Computed values

| compound | space group | case | method | result |
|---|---|---|---|---|
| potassium tantalum arsenide KTaAs$_2$ | I$\bar{4}$2d, no. 122 | under biaxial strain of -0.8% in the (001) plane | DFT-PBEsol | E$_{strain}$ 0.389 meV atom⁻¹; mean in-plane stress σ$_∥$ (positive = tensile) -0.233 GPa |
| potassium sodium iridium hydride K$_2$NaIrH$_6$ | Fm$\bar{3}$m, no. 225 | (110) in-plane biaxial strain of +1.6%, no out-of-plane cell relaxation | OFR2 | E$_{strain}$ 1.546 meV atom⁻¹; mean in-plane stress σ$_∥$ (positive = tensile) 1.375 GPa |
| anatase (titania) | - | +1.5% axial strain along [110] at fixed cross-section | DFT (r2SCAN) | E$_{strain}$ 2.273 meV atom⁻¹; uniaxial stress (tension positive) 4.695 GPa |
| AgCuFr$_2$S$_4$Ti | C222, no. 21 | +2% axial strain along [010] at fixed cross-section | SCAN+rVV10 | E$_{strain}$ 1.448 meV atom⁻¹; uniaxial stress (tension positive) 1.005 GPa |